crystal  system  method  remark  core-level Ni 2p3/2 binding-energy shift (relative to the substrate's own line) [eV]
clean NiSi(010) (Pnma setting, b the shortest axis)  surface Ni atom (bonded to 4 Si, and to Mo of the adsorbate; 0.1 Å below the adsorbate-free surface's top heavy atom) beside reacted MoF6 (split into F4Mo (on Ni and Si) and 2 × F (on Si)), at a coverage of 0.89/nm²  RPBE ΔSCF on r²SCAN+rVV10 geometries  its lab check passed, but had no case like this; the thin slab distorts; the surface is metastable, as it has a lower form; other products may be lower  -0.83